Calculated properties

Formula & Space group & System & Theory & Remark & Result \\
\hline
HfSn2S4Se2 & C2/m & sheet, 2 layers & optB86b-vdW & - & hole mass (harmonic mean over directions) 0.226 m_e \\
La2TaN3O & No. 71 & - & DFT (r2SCAN) & - & hole mass (harmonic mean over directions) 0.403 m_e \\
InAlS3 & No. 36 & - & r²SCAN+D3(BJ) & - & hole mass (harmonic mean over directions) 0.914 m_e \\
Ba5SrTa2N6 & No. 38 & - & LAK & - & hole mass (harmonic mean over directions) 1.880 m_e \\
VNICl3 & No. 2 & free-standing 2D crystal, thickness of 2 layers & HISS & doubtful & hole mass (harmonic mean over directions) 1.630 m_e \\
molybdenum ditelluride & No. 187 & free-standing 2D crystal, thickness of 2 layers & DFT (LDA) & - & hole mass (harmonic mean over directions) 0.660 m_e \\
Sr6TeSe2I6 & No. 12 & - & rMS-RPBEl & - & hole mass (harmonic mean over directions) 0.899 m_e \\
Cd4Al3GaAs4S4 & No. 160 & - & DFT (r2SCAN) & - & hole mass (harmonic mean over directions) 0.253 m_e; energy of mixing from CdGaAsS and CdAlAsS in the R3m structure 0.652 meV/atom \\
SnPbHgO2Cl2 & No. 8 & - & DFT (PBEsol) & - & hole mass (harmonic mean over directions) 1.148 m_e; shear modulus (Hill average) 14.02 GPa; Young's modulus (Hill average) 36.35 GPa; highest zone-centre vibration of the computed cell 522.1 cm⁻¹; Poisson's ratio (Hill average) 0.296; longitudinal speed of sound in a polycrystal 2.621 km/s \\
RbK2I3 & P-3m1 & - & WC & - & hole mass (harmonic mean over directions) 1.101 m_e \\
Al4Se3SCl4 & No. 156 & - & rev-vdW-DF2 & doubtful & hole mass (harmonic mean over directions) 1.218 m_e \\
SrZn2F6 & P-31m & - & r²SCAN+D3(BJ)-ATM & doubtful & hole mass (harmonic mean over directions) 5.076 m_e \\
Ga2SeS & No. 6 & free-standing 2D crystal, layer number N = 1 & rVV10 & doubtful & hole mass (harmonic mean over directions) 2.803 m_e \\
Mg3BeC2 & No. 224 & - & SG4 & - & hole mass (harmonic mean over directions) 0.355 m_e; highest zone-centre vibration of the computed cell 577.1 cm⁻¹ \\
Bi3Sb3S2Te7 & No. 1 & free-standing 2D crystal, thickness of 2 layers & r²SCAN+D4 & - & hole mass (harmonic mean over directions) 0.758 m_e \\
Zn3SnSi2O9 & C2 & - & PBEsol+D3 & doubtful & hole mass (harmonic mean over directions) 1.991 m_e \\
LiCd2GaTe4 & No. 121 & - & DFT (r2SCAN) & - & hole mass (harmonic mean over directions) 0.315 m_e \\
YSbO3 & No. 160 & - & DFT (PBEsol) & - & hole mass (harmonic mean over directions) 2.075 m_e \\
germanium monoxide & No. 44 & - & DFT (LDA) & doubtful & hole mass (harmonic mean over directions) 1.096 m_e \\
K4I3Cl & Pm-3m & - & DFT (PBEsol) & - & hole mass (harmonic mean over directions) 1.035 m_e; shear modulus (Hill average) 6.66 GPa; Young's modulus (Hill average) 17.06 GPa; highest zone-centre vibration of the computed cell 126.0 cm⁻¹; Poisson's ratio (Hill average) 0.281; longitudinal speed of sound in a polycrystal 2.733 km/s \\
Sn2Si5 & No. 12 & - & r²SCAN-L & - & hole mass (harmonic mean over directions) 0.183 m_e \\
UO2F2 & R-3m & sheet, 2 layers & r²SCAN+rVV10+SOC & - & hole mass (harmonic mean over directions) 3.660 m_e \\
B4PN3 & Imm2 & - & r²SCAN-L & - & hole mass (harmonic mean over directions) 0.809 m_e \\
PbGe2Br6 & No. 12 & free-standing 2D crystal, thickness of 3 layers & r²SCAN+rVV10 & doubtful & hole mass (harmonic mean over directions) 1.317 m_e \\